When an F atom (bonded to Si of the surface; one of 2 alike) of reacted F2 (split into 2 × F (on Si)) on bare (0001) β-Si3N4 (surface concentration Γ = 0.67 nm⁻²) is calculated with r²SCAN+rVV10 (remark: the surface is metastable, as it has a lower form; other products may be lower), the adsorbate–surface F–Si bond length is 1.57 Å and the height above the topmost non-hydrogen atom of the adsorbate-free surface is 1.1 Å.